First-principles data

Q: What does r2SCAN give for a nanosheet of HfTe2 (space group P-3m1, #164) (layer number N = 1)?
A: The calculated band gap is 0.00 eV.